With DFT-r2SCAN, we obtain for CaO8SrTc2 [I-4] a field gradient Vzz (Sr) of -0.64 ×10²¹ V/m², a field gradient's asymmetry (Sr) of 0.00, a quadrupole coupling size (Sr) of 4.69 MHz, a highest NQR line (Sr) of 0.782 MHz, a field gradient Vzz (Ca) of -0.20 ×10²¹ V/m² and a field gradient's asymmetry (Ca) of 0.00. With DFT-r2SCAN, we obtain for the 119Sn Mössbauer effect in Bi2Pd8Sn [Immm] an isomer shift against CaSnO3 or SnO2 (Sn) of 1.48 mm/s, a quadrupole splitting (Sn) of 0.30 mm/s, a field gradient Vzz (Sn) of -3.36 ×10²¹ V/m² and a field gradient's asymmetry (Sn) of 0.70. Calculations on Ir3Se4Te2 [C2/m] with DFT-r2SCAN yield a plasma frequency of 1.72 eV, a rms Fermi velocity of 3.01 ×10⁵ m/s, a resistivity times mean free path of 55.1 ×10⁻¹⁶ Ω m², a lowest plasma frequency of 1.13 eV, a highest plasma frequency of 2.20 eV and a resistivity times mean free path along best axis of 36.8 ×10⁻¹⁶ Ω m². With r²SCAN+U+rVV10, we obtain for Cl4FeK [Pnna] a magnetic moment of 0.0 μB per atom. With DFT-r2SCAN, we obtain for Ru4Sn3Ti [I4/mmm] a states at Fermi level with spin-orbit coupling of 0.13 per eV per atom. With DFT-r2SCAN, we obtain for O5Tl4W [I4/m] a mean Bader charge (Tl) of 0.71 e, a mean Bader charge (W) of 3.11 e and a mean Bader charge (O) of -1.19 e. Calculations on Cl6LaLiRb2 [Fm-3m] with r²SCAN + spin-orbit coupling yield a valence split off energy of 0.064 eV, a valence spin splitting of 0.00 meV, a valence spin splitting coefficient α of 0.00 eV Å, a conduction spin splitting of 0.00 meV and a conduction spin splitting coefficient α of 0.00 eV Å. With DFT-r2SCAN, we obtain for GeMnSr [P4/nmm] an electron density of states mass of 0.54 m_e, an effective density of conduction states at 300 K of 1e+19 per cm³, a distance to the next conduction band of its spin of 0.00 eV, a hole mass of 0.36 m_e, a hole density of states mass of 1.3 m_e and an effective density of valence states at 300 K of 3.7e+19 per cm³. With r²SCAN+rVV10, we obtain for At2Cd [P-3m1] a mean Bader basin volume (Cd) of 19.9 Å³ and a mean Bader basin volume (At) of 47.9 Å³. With r²SCAN+rVV10, we obtain for K2Na2S4U [C2/m] an electron density of states mass of 5.7 m_e, an effective density of conduction states at 300 K of 3.4e+20 per cm³, a distance to the next conduction band of its spin of 0.07 eV, a hole density of states mass of 17 m_e, an effective density of valence states at 300 K of 1.8e+21 per cm³ and a distance to the next valence band of its spin of 0.04 eV. With DFT-r2SCAN, we obtain for PtSi2 [C2/m] a volume of 16 Å³ per atom. With DFT-r2SCAN, we obtain for Am2F8K [C2/m] a volume of 15 Å³ per atom. With DFT-r2SCAN, we obtain for Fe3Si [Fm-3m] a site moments (Si) of -0.09 μB. Calculations on Li4AlNbO6 [C2] with DFT-r2SCAN yield a nearest neighbours (Al–O) of 1.91 Å, a nearest neighbours (Nb–O) of 1.98 Å and a nearest neighbours (Li–O) of 2.03 Å. With DFT-r2SCAN, we obtain for GaPt6Zn [P4/mmm] an electrons per atom (filled shells, Ga 4p) of 2.2 and a band centre from the Fermi level (filled shells, Ga 4p) of -4.97 eV. With DFT-HSE06, we obtain for MnO4Sn [I-4m2] a sizes of the largest moments within atomic spheres (Mn) of 2.69 μB.